Task: estimate the r2SCAN result for an O atom (bonded to 2 In and 1 Ga at 1.82 to 2.44 Å) in low-density a-InGaZnO4 model with ρ = 5.24 g·cm⁻³ (defect-free, quenched sample 4) (remark: such values missed their lab check; a learned potential made the glass).
Answer: C_Q(¹⁷O) 5.97 MHz and EFG asymmetry parameter η 0.34

Task: estimate the r2SCAN result for an O atom (bonded to 2 In and 1 Ga at 1.82 to 2.13 Å) in amorphous mixed oxide of indium, gallium and zinc in the atomic proportions 4:2:3 (defect-free, quenched sample 6) (remark: such values missed their lab check; a learned potential made the glass).
Answer: C_Q(¹⁷O) 4.62 MHz and EFG asymmetry parameter η 0.17